First-principles data

When Ce3NaK3S8 (space group #166) is calculated with r²SCAN+rVV10, the valence-band separation Ev1 − Ev2 is 0.00 eV.

When SnBiCsCl6 (space group #149) is calculated with r²SCAN+rVV10, the valence-band separation Ev1 − Ev2 is 0.90 eV.

We ran r²SCAN+rVV10 on Rb2Hg2PdBr8 (space group C2/m) and found that its valence-band separation Ev1 − Ev2 is 0.05 eV.

We ran r²SCAN+rVV10 on PrLa2Na3Te6 (space group #12) and found that its valence-band separation Ev1 − Ev2 is 0.00 eV.

When LiCs2GeCl5 (space group #36) is calculated with r²SCAN+rVV10, the valence-band separation Ev1 − Ev2 is 0.00 eV.

When H3PO4 (space group #14) is calculated with r²SCAN+rVV10, the valence-band separation Ev1 − Ev2 is 0.05 eV.

When rhombohedral Sb2Te3 (space group #166) is calculated with r²SCAN+rVV10, the valence-band separation Ev1 − Ev2 is 1.22 eV.

When C14H22N8O12 (space group #2) is calculated with r²SCAN+rVV10, the valence-band separation Ev1 − Ev2 is 0.00 eV.

When TbPbKCl6 (space group #163) is calculated with r²SCAN+rVV10, the valence-band separation Ev1 − Ev2 is 0.00 eV.

When KRbGeSeS2 (space group #12) is calculated with r²SCAN+rVV10, the valence-band separation Ev1 − Ev2 is 0.12 eV.

When C12H15ClFN (space group #4) is calculated with r²SCAN+rVV10, the valence-band separation Ev1 − Ev2 is 0.11 eV.

When Al2Sr3As4 (space group #58) is calculated with r²SCAN+rVV10, the valence-band separation Ev1 − Ev2 is 0.00 eV.

We ran r2SCAN on Ca7GeN6 (space group Pbcn) and found that its valence-band separation Ev1 − Ev2 is 0.00 eV.

When MoCaSrBaO6 (space group #216) is calculated with r2SCAN, the valence-band separation Ev1 − Ev2 is 0.00 eV.

We ran r²SCAN+rVV10 on Sn2(OH)2Cl6·5H2O (space group #15) and found that its valence-band separation Ev1 − Ev2 is 0.00 eV.

When CaSbO2At (space group #63) is calculated with r2SCAN, the valence-band separation Ev1 − Ev2 is 0.00 eV.